DFT results

Y substituting for Ca in CaAl3Ge (space group P1) (1 in 5) was studied in MACE-MPA-0 (machine-learned potential) (remark: doubtful), where its ΔE_sub equals -0.1 eV.